Computed values

## hexagonal LaPd2Au3 (P6/mmm, #191)
DFT (r2SCAN) results
lanthanum electric field gradient (V_zz): 11.3 ×10²¹ V/m²
EFG asymmetry (La): 0.00
absolute value of eQV_zz/h at the lanthanum nucleus: 56.5 MHz
max. NQR freq. (La): 12.1 MHz
palladium electric field gradient (V_zz): -8.27 ×10²¹ V/m²
EFG asymmetry (Pd): 0.00

## orthorhombic LiGaSiO4 (Pna21, #33)
hybrid DFT (HSE06) results
calculated smallest direct gap: 6.25 eV
calculated electronic band gap E_g with SOC included: 6.22 eV